Calculated properties

According to LAK on r2SCAN geometries, a Zn atom (bonded to 5 O at 1.99 to 2.23 Å) in amorphous oxide of Ga and Zn in the atomic ratio 1:2 (quenched sample no. 4, free of defects) (remark: such values missed their lab check; a learned potential made the glass) has a quadrupole coupling C_Q of ⁶⁷Zn of 16.5 MHz. At the PBE0-D3(BJ)/SMD//B3LYP-D4 level, the aqueous cleavage of the Sn-O bond of Sn(OH)3-OSn(OH)3 (a cluster model of SnO2) by H2O2 (keeping its O-O bond) (3 further explicit waters, etchant at 1 mol/L, a path on which the metal first binds the new group) (remark: this method missed its lab check; the change with temperature is unreliable; the metal has fewer neighbors than in many solids, so may react far more easily than its film; the metal may hold too few waters; ωB97M-V's barriers on metals are below measured ones; forms with a further bridge, which can be much lower, were left out) shows a log10 of the Eyring rate per bond in s⁻¹ (80 °C, 1 mol/L of etchant) of 7.4. According to r2SCAN+rVV10, the band of the antisymmetric W-C stretch of C bonded to O and three W (one mode per cell) at the reacting site after the step Ru(dmbd)(CO)3 → Ru(dmbd)(CO)2* + CO* (dmbd = 2,3-dimethylbutadiene) on pristine W(110) (1.1 nm² supercell) (remark: not checked against measurements; the product may have lower forms) has an infrared intensity (per cell, field normal to the surface) of 0.4 km/mol. According to r2SCAN+rVV10, wz-GaN:Mg,Si with 16.7% Mg and 16.7% Si as percentages of all cation sites (biaxially strained (0%) (0001) film, single Ga32Mg8Si8N48 SQS, coherent polarization reversal through the layered hexagonal phase) (remark: this method missed its lab check; real films switch at far lower fields) has an intrinsic coercive field from the path's steepest slope (forward) of 42.6 MV/cm and an intrinsic coercive field from the path's steepest slope (backward) of 43.6 MV/cm. At the TASK level, a near-interface H_i at the Al0.25Ga0.75N(0001)/Al2O3 interface (a-Al2O3 on Ga-face Al0.25Ga0.75N(0001), interface 1, 5.1 Å into the a-Al2O3, 1 O neighbours for q = +1, 2 Al for q = -1) (remark: one site in one model; the H stays a proton, with its electrons on the stack's own atoms; its depth differs with its charge; the same calculation in HSE06 missed its lab check) shows an effective correlation energy U (charge 0) of -3.92 eV. At the harmonic transition-state theory on RPBE//rev-vdW-DF2 level, Si2H6* → SiH3SiH2* + H* over Si-terminated NiSi2(111) in the presence of 1.7 PF3 per nm² (1.15 nm² surface supercell) (remark: an adsorbed state may be short-lived) shows a log10 of the backward rate constant in s⁻¹ (300 °C, per site at unit coverages) of 0.4. At the HSE06 on r2SCAN geometries level, a Ga atom (bonded to 5 O; 3.87 Å from the defect) at interstitial H (charge -1; as a hydroxyl; nearest metals Ga at 2.4 Å, Ga at 2.5 Å, Ga at 2.7 Å, Ga at 2.9 Å and Ga at 3.2 Å) in glassy Ga2O3 (remark: such values missed their lab check; a learned potential made the glass; metals trap two of the electrons; includes a lasting rearrangement of the glass) shows a quadrupole coupling C_Q of ⁷¹Ga of 16.5 MHz. According to RPBE//r2SCAN+rVV10, the etch step *Ta + *OH + HCl(g) → *Ta-Cl + H2O(g) (HCl turning OH into H2O) on OH-covered amorphous Ta2O5 (4.7 nm⁻²) (surface unit cell of 1.27 nm²) (remark: not checked against measurements; a barrierless path may exist; a better way to the gas may need less; a higher saddle may lie on the way; one patch of a glass that a learned potential made; the saddle covers only a later part of the step; the surface is metastable, as it has a lower form) has an overall barrier (largest rise from any state to a later one, desorption included) of 1.17 eV. According to r2SCAN meta-GGA, Ga at the Σ17 (530)[001] symmetric tilt grain boundary in bcc Mo (one solute atom per 0.87 nm²) (remark: this method missed its lab check) has a segregation energy from a substitutional site in bulk Mo (negative if bound) (most stable site) of -0.47 eV. At the r2SCAN meta-GGA level, C on N's site in a stack of monoclinic HfO2(010) between TiN(001) electrodes with 7.5 more O per nm² (in the electrode's outer plane at interface 1, at a site bonded to 5 Ti, 9.4×10¹³ per cm²) (remark: one site in one model; only its sign was checked against measurements) shows a shift of the electron barrier (positive if the effective work function rises) of 0.05 eV. At the RPBE//rev-vdW-DF2 level, atomic Al adsorbed on Al/Sc-terminated Al3Sc(111) precovered with 15.3 Al per nm² (2.03 nm² cell) (remark: the same calculation in rev-vdW-DF2 missed its lab check on clean surfaces; an adsorbed state may be short-lived; the clean surface's cell may differ in width) shows a change in adsorption energy from the clean surface (positive if weaker) of 0.44 eV. According to GGA-PBEsol, cobalt metal [P63/mmc] ([10-10] tensile deformation with full transverse and shear relaxation) (remark: past the first instability in PBEsol) has a stiffness of the softest long-wavelength acoustic wave (at 12.5% tensile strain) of -29.0 GPa, a stiffness of the softest long-wavelength acoustic wave (at 15% tensile strain) of -54.5 GPa and a stiffness of the softest long-wavelength acoustic wave (at 17.5% tensile strain) of -65.4 GPa.